Simulation summary

Crystal & Symmetry & Method & Result \\
\hline
BiPbK₂Sb & Ima2, orthorhombic & r²SCAN & average distance from Bi to its 2 nearest neighbors 3.004 Å \\
Ba2Ca2Zn2Bi3As & Cm & r²SCAN & average distance from Bi to its 2 nearest neighbors 2.859 Å; average distance from As to its 2 nearest neighbors 2.677 Å \\